Computed values

HfZrTaS$_{6}$ (P3m1) | HSE06+D3(BJ) | calculated E$_{g}$ 0.0 eV
Ti$_{2}$NbAl$_{9}$ (C2/m) | PET-MAD-S 1.6 (machine-learned potential) | volume 16 A^3/atom